First-principles data

At the GGA-PBEsol level, interstitial O at the coincidence interface of tetragonal MoSi2(110) with β-Si3N4(0001) (A = 0.53 nm² per solute, coincidence lattice of 3:1 surface meshes, azimuthal rotation 29.9°, Si₃N₄ strained by 3.1% and 2.8%) (remark: the same calculation in r2SCAN missed its lab check; an idealized interface, with no sites tried inside the Si3N4; the fracture surfaces are metastable) shows a Rice-Wang change in work of separation per solute atom, solute on the MoSi₂ fracture surface (negative if embrittling) of -0.79 eV.
At the r²SCAN level, interstitial B at the coincidence interface of Al-terminated θ-CuAl2(001) with O-terminated α-quartz SiO2(0001) (A = 1.08 nm² per solute, coincidence lattice of 3:5 surface meshes, azimuthal rotation 15°, SiO₂ strained by 3.5% and -0.4%) (remark: this method missed its lab check; an idealized interface, with no sites tried inside the SiO2; the partner has distorted; the conductor would break within itself first; the fracture surfaces are metastable; the bare oxygen-rich face may have a lower form) shows a Rice-Wang change in work of separation per solute atom, solute on the CuAl₂ fracture surface (negative if embrittling) of 0.72 eV and a change in interfacial work of separation ΔW_sep per area, solute on the CuAl₂ side after fracture of 0.11 J m-2.
At the r²SCAN level, the Al atom at a Σ9 [1-10] asymmetric tilt boundary with (111)/(-1-15) boundary planes in fcc Cu (Γ = 1/1.00 atoms/nm²) (remark: only its sign was checked against measurements) shows a change in Griffith work of interfacial separation per solute atom (Rice-Wang, negative if embrittling), solute at the energetically preferred site on either fracture surface of 0.00 eV and a ΔW_sep (solute at its lowest-energy fracture-surface site) of 0.00 J m-2.
According to RPBE, Cu replacing Al at the Σ9 (221) symmetric tilt boundary about [1-10] in CsCl-type RuAl (Γ = 1/0.80 atoms/nm²) (remark: not checked against measurements) has a Rice-Wang embrittlement energy per solute atom, signed negative for embrittlers and positive for cohesion enhancers, solute not redistributed after cleavage of -0.13 eV.
At the r²SCAN level, zinc at the Σ13 (31-40)[0001] symmetric tilt boundary of hexagonal close-packed Ru (Γ = 1/0.83 atoms/nm²) (remark: only its sign was checked against measurements; the host has moments that may be an artifact) shows a change in Griffith work of interfacial separation per solute atom (Rice-Wang, negative if embrittling), solute at the energetically preferred site on either fracture surface of -1.18 eV and a ΔW_sep (solute at its lowest-energy fracture-surface site) of -0.23 J m-2.
According to r²SCAN, S substituting for Al at the coincidence interface of Al-terminated θ-CuAl2(001) with TiN(001) (one solute atom per 0.72 nm², matched at 1:4 surface cells, rotated by 0°, TiN strained by 0.3% and 0.3%) (remark: this method missed its lab check; an idealized interface, with no sites tried inside the TiN) has a Rice-Wang change in work of separation per solute atom, solute on the TiN fracture surface (negative if embrittling) of -0.18 eV and a change in interfacial work of separation ΔW_sep per area, solute on the TiN side after fracture of -0.04 J m-2.
At the r²SCAN level, F at the Ir Σ3 (111)[1-10] symmetric tilt GB (fcc) (Γ = 1/0.77 atoms/nm²) (remark: only its sign was checked against measurements) shows a change in Griffith work of interfacial separation per solute atom (Rice-Wang, negative if embrittling), solute at the energetically preferred site on either fracture surface of -4.04 eV and a ΔW_sep (solute at its lowest-energy fracture-surface site) of -0.84 J m-2.
According to RPBE, F at the coincidence interface of Cu(111) with β-Si3N4(0001) (one solute atom per 0.50 nm², matched at 9:1 surface cells, rotated by 0°, Si3N4 strained by -0.3% and -0.3%) (remark: the same calculation in r2SCAN missed its lab check; an idealized interface, with no sites tried inside the Si3N4; the conductor would break within itself first; the fracture surfaces are metastable) has a ΔW_sep per solute atom (Rice-Wang), solute on the Cu fracture surface, negative for embrittlement of 0.07 eV.
At the RPBE level, N at the Σ3 (112)[1-10] symmetric tilt grain boundary of bcc W (Γ = 1/0.74 atoms/nm²) (remark: only its sign in r2SCAN was checked against measurements) shows a Rice-Wang embrittlement energy per solute atom, signed negative for embrittlers and positive for cohesion enhancers, solute not redistributed after cleavage of -1.38 eV.
At the r²SCAN level, S substituting for Mo at the (112)[1-10] symmetric tilt grain boundary in C11b MoSi2 (one solute atom per 0.82 nm²) (remark: not checked against measurements) shows a change in Griffith work of interfacial separation per solute atom (Rice-Wang, negative if embrittling), solute at the energetically preferred site on either fracture surface of -3.21 eV, a ΔW_sep (solute at its lowest-energy fracture-surface site) of -0.63 J m-2 and a free-surface segregation energy ΔE_seg^FS in MoSi₂, relative to the solute on a substitutional bulk site, for the most stable site on either fracture surface (negative = segregation favored) of -5.35 eV.
At the r²SCAN level, Mg in the Σ5 (001) twist grain boundary of BCC Mo (Γ = 1/0.99 atoms/nm²) (remark: only its sign was checked against measurements) shows a change in Griffith work of interfacial separation per solute atom (Rice-Wang, negative if embrittling), solute at the energetically preferred site on either fracture surface of -1.81 eV and a ΔW_sep (solute at its lowest-energy fracture-surface site) of -0.29 J m-2.
According to GGA-PBEsol, interstitial H at the Σ5 (310)[001] symmetric tilt grain boundary in θ-CuAl2 (one solute atom per 0.91 nm²) (remark: not checked against measurements) has a change in Griffith work of interfacial separation per solute atom (Rice-Wang, negative if embrittling), solute at the energetically preferred site on either fracture surface of -0.73 eV.
At the rev-vdW-DF2 level, interstitial N at the coincidence interface of Al3Sc(111) with two sheets of graphene (one solute atom per 0.87 nm², matched at 3:16 surface cells, rotated by 30°, graphene strained by 1.8% and 1.8%) (remark: the same calculation in r2SCAN missed its lab check; an idealized interface, with no sites tried inside the graphene) shows a Rice-Wang change in work of separation per solute atom, solute on the Al₃Sc fracture surface (negative if embrittling) of -0.01 eV.
At the r²SCAN level, interfacial S in the Rh(111)/Si₃N₄(0001) coincidence interface (beta polymorph of Si₃N₄) (A = 1.56 nm² per solute, coincidence lattice of 25:3 surface meshes, azimuthal rotation 30°, Si₃N₄ strained by 2% and 2%) (remark: this method missed its lab check; an idealized interface, with no sites tried inside the Si3N4; the host has moments that may be an artifact) shows a ΔW_sep per solute atom (Rice-Wang), solute on the Rh fracture surface, negative for embrittlement of -1.44 eV and a work of separation with solute minus that without, per area (solute on the Rh side of the fracture) of -0.15 J m-2.
According to r²SCAN, Ni at the Σ11 (113)[1-10] symmetric tilt grain boundary in fcc Rh (one solute atom per 0.84 nm²) (remark: only its sign was checked against measurements) has a change in Griffith work of interfacial separation per solute atom (Rice-Wang, negative if embrittling), solute at the energetically preferred site on either fracture surface of -0.19 eV and a ΔW_sep (solute at its lowest-energy fracture-surface site) of -0.04 J m-2.
At the RPBE level, Mg at the Mo(110)/Ru(0001) coincidence interface (interfacial solute density of one atom per 1.05 nm², 15:16 surface cells in coincidence at 24.7°, ruthenium layer strained by 3% and 0.9%) (remark: the same calculation in r2SCAN missed its lab check; an idealized interface, with no sites tried inside the Ru) shows a ΔW_sep per solute atom (Rice-Wang), solute on the Ru fracture surface, negative for embrittlement of -1.02 eV.
At the RPBE level, Co at the coincidence interface of Ir(111) with N-terminated TiN(111) (one solute atom per 1.02 nm², matched at 16:13 surface cells, rotated by 13.9°, TiN strained by 0.8% and 0.8%) (remark: the same calculation in r2SCAN missed its lab check; an idealized interface, with no sites tried inside the TiN) shows a Rice-Wang change in work of separation per solute atom, solute on the TiN fracture surface (negative if embrittling) of 0.16 eV.
According to r²SCAN, interstitial H at the coincidence interface of B20 CoSi(001) with Ru(0001) (one solute atom per 0.96 nm², matched at 5:15 surface cells, rotated by 11.6°, Ru strained by 2.5% and -1.4%) (remark: this method missed its lab check; an idealized interface, with no sites tried inside the Ru; the host has moments that may be an artifact; the interface was relaxed in a higher electronic state; the conductor would break within itself first) has a Rice-Wang change in work of separation per solute atom, solute on the CoSi fracture surface (negative if embrittling) of -0.49 eV and a change in interfacial work of separation ΔW_sep per area, solute on the CoSi side after fracture of -0.08 J m-2.
At the RPBE level, carbon at the coincidence-lattice interface of molybdenum (110) with the nitrogen-terminated (111) face of TiN (A = 0.98 nm² per solute, coincidence lattice of 14:13 surface meshes, azimuthal rotation 0.8°, TiN strained by 0.2% and -2.7%) (remark: the same calculation in r2SCAN missed its lab check; an idealized interface, with no sites tried inside the TiN; the fracture surfaces are metastable) shows a ΔW_sep per solute atom (Rice-Wang), solute on the Mo fracture surface, negative for embrittlement of -0.65 eV.
According to RPBE, S substituting for Ni at the metastable form of the coincidence interface of Si-terminated NiSi2(111) with N-terminated TiN(111) (A = 0.88 nm² per solute, coincidence lattice of 7:12 surface meshes, azimuthal rotation 10.9°, TiN strained by -2.8% and -2.8%) (remark: the same calculation in r2SCAN missed its lab check; an idealized interface, with no sites tried inside the TiN; the clean interface may be only metastable; the fracture surfaces are metastable; the conductor would break within itself first) has a Rice-Wang change in work of separation per solute atom, solute on the NiSi₂ fracture surface (negative if embrittling) of -1.90 eV.
According to r²SCAN, Sb substituting for Si at the coincidence interface of tetragonal WSi₂(110) with Ti-terminated TiN(111) (A = 0.71 nm² per solute, coincidence lattice of 4:9 surface meshes, azimuthal rotation 0.2°, TiN strained by 1.2% and 0.4%) (remark: this method missed its lab check; an idealized interface, with no sites tried inside the TiN; the conductor would break within itself first) has a Rice-Wang change in work of separation per solute atom, solute on the WSi₂ fracture surface (negative if embrittling) of -2.35 eV and a change in interfacial work of separation ΔW_sep per area, solute on the WSi₂ side after fracture of -0.53 J m-2.
At the r²SCAN level, Cl substituting for Al at the Σ11 (113)[1-10] symmetric tilt grain boundary in L12 Al3Sc (one solute atom per 1.11 nm²) (remark: not checked against measurements) shows a change in Griffith work of interfacial separation per solute atom (Rice-Wang, negative if embrittling), solute at the energetically preferred site on either fracture surface of -2.49 eV, a ΔW_sep (solute at its lowest-energy fracture-surface site) of -0.36 J m-2 and a free-surface segregation energy ΔE_seg^FS in Al₃Sc, relative to the solute on a substitutional bulk site, for the most stable site on either fracture surface (negative = segregation favored) of -4.02 eV.
At the GGA-PBEsol level, H at the coincidence-site-lattice (CSL) interface of Cu(111) and trigonal Ta₂N(0001) with Ta termination (A = 0.72 nm² per solute, coincidence lattice of 13:9 surface meshes, azimuthal rotation 13.9°, Ta₂N strained by -1.2% and -1.2%) (remark: the same calculation in r2SCAN missed its lab check; an idealized interface, with no sites tried inside the Ta2N; the conductor would break within itself first) shows a ΔW_sep per solute atom (Rice-Wang), solute on the Cu fracture surface, negative for embrittlement of -0.23 eV.
According to GGA-PBEsol, interstitial C at the coincidence interface of Si-terminated CoSi2(111) with N-terminated wurtzite AlN(000-1) (one solute atom per 1.10 nm², matched at 9:13 surface cells, rotated by 13.9°, AlN strained by 0.7% and 0.7%) (remark: the same calculation in r2SCAN missed its lab check; an idealized interface, with no sites tried inside the AlN; the conductor would break within itself first; includes a transfer of charge that parted faces wouldn't have) has a Rice-Wang change in work of separation per solute atom, solute on the AlN fracture surface (negative if embrittling) of -3.15 eV.